First-principles data

Calculations on HfNbCu (P4/nmm) with hybrid DFT (HSE06) (remark: without LO-TO splitting) yield a highest zone-center phonon frequency of 240 cm-1.
With DFT-PBEsol, we obtain for MoFe5 (C2/m) (on the lattice of MoCr5) (remark: without LO-TO splitting) a highest zone-center phonon frequency of 301 cm-1.
With optPBE-vdW, we obtain for CsRbLi2Te2 (P4mm) a volume of 34.4 Å³/atom.
Calculations on Hf2TiSe6 (C2/m) with r2SCAN+D3(BJ) yield a mean distance from Hf to its 6 nearest neighbours of 2.656 Å.
With TM, we obtain for TlGaF6 (R-3) a formation energy of -2.30 eV/atom.
With CAM-B3LYP+SOC, we obtain for KAg2PTe4 (I-42m) (remark: doubtful) a theoretical band gap of 3.73 eV.
With hybrid DFT (HSE06), we obtain for ZrZnAl2 (P4/mmm) (remark: doubtful) a mean Fermi velocity of 9.795 10⁵ m/s.
Calculations on YAlF6 (Fm-3m) with hybrid DFT (HSE06) (remark: doubtful) yield a hole mass (harmonic mean over directions) of 3.752 m_e.
Calculations on Y2B (R-3m) (fixed Y2C cell) with rev-vdW-DF2 (remark: without LO-TO splitting) yield a highest zone-center phonon frequency of 440 cm-1.
With DFT-PBEsol, we obtain for Ti8FeRuPd2 (I4/mmm) a formation energy of -0.43 eV/atom.
With PET-OMat-S (machine-learned potential), we obtain for FeIn3 (P42/mnm) a volume of 21.2 Å³/atom.
With DFT-PBEsol, we obtain for BeZn2STe2 (P63mc) (-1.5% biaxial strain parallel to (11-20)) a lowest optical phonon at the zone centre (negative if imaginary) of 27.49 cm⁻¹.
With WC, we obtain for Au2Ge2BiSb (Pm) a theoretical band gap of 0.00 eV.
Calculations on HfZr2S5Se (P3m1) with DFT (LDA) yield a formation energy of -1.65 eV/atom.
Calculations on TaNb2WP4 (Pmm2) with DFT-PBEsol (remark: without LO-TO splitting) yield a highest zone-center phonon frequency of 414 cm-1.
Calculations on A15 Mo3Sn (Pm-3n) with WC yield a density of states within about 0.2 eV of the Fermi level of 0.595 states/eV per atom.
With vdW-DF3-opt2, we obtain for AlGa3Se4F4 (P3m1) a volume of 21.5 Å³/atom.
Calculations on Sn3SeS5 (R3) with r2SCAN+D3(BJ) yield a lowest optical phonon at the zone centre (negative if imaginary) of 73.47 cm⁻¹.
Calculations on MgHg2Zn3Te6 (P3m1) with DFT (r2SCAN) (remark: without LO-TO splitting) yield a highest zone-center phonon frequency of 275 cm-1.
Calculations on In6P4AsSb (P3m1) with PET-OMAD-S (machine-learned potential) yield a formation energy of -0.15 eV/atom.
Calculations on chalcopyrite CuBSe2 (I-42d) (-3% [001] uniaxial strain) with PBEsol+D3 yield a theoretical smallest direct gap of 1.347 eV.
Calculations on Cu2HgIn2Se3S2 (Cm) with DFT-PBEsol yield a volume of 23.5 Å³/atom.
Calculations on Zr2AgAl (P4/mmm) with HISS (remark: without LO-TO splitting) yield a highest zone-center phonon frequency of 305 cm-1.
With DFT-PBEsol, we obtain for Cd3ZnSe3Te (Cm) (pressure: 1.5 GPa) a volume of 27.2 Å³/atom.
Calculations on MgCd4Te5 (I-4m2) with N12-SX yield a theoretical band gap of 1.81 eV.
With LAK, we obtain for Cd2SSe (I41/amd) a volume of 22.9 Å³/atom.
With hybrid DFT (HSE06), we obtain for Co2N (Pnnm) ([001], [100] shear strain component = +5.4%) (remark: without LO-TO splitting) a highest zone-center phonon frequency of 651 cm-1.
With DFT (r2SCAN), we obtain for SrCuTeF (P4/nmm) a volume of 20.7 Å³/atom.
With hybrid DFT (HSE06), we obtain for ZrTa2C (C2/m) a density of states within about 0.4 eV of the Fermi level of 0.402 states/eV per atom.
With rev-vdW-DF2, we obtain for PtN2O2 (R-3m) (+3% biaxial strain in the (0001) plane) a volume of 14.2 Å³/atom.
With DFT-PBEsol, we obtain for K3P (P63/mmc) (remark: without LO-TO splitting) a highest zone-center phonon frequency of 171 cm-1.
Calculations on Ta2VSi2 (P4/mbm) with DFT (r2SCAN) yield a volume of 14.8 Å³/atom.